Simulation summary

Within hybrid DFT (HSE06), the MoW2Nb2 (010) surface (space group Fmm2) (6.8 Å thick) is found to have a work function Φ of 4.80 eV.
An ultrathin sheet of AsSe2 (space group C2/m) (2-layer) was studied in HSE06+D3, where its calculated min. direct gap equals 1.829 eV.